[DFT (PBEsol)] Ga6P4SbAs (Cm), on the lattice of In6P4SbAs (remark: without LO-TO splitting): top optical phonon = 273 cm-1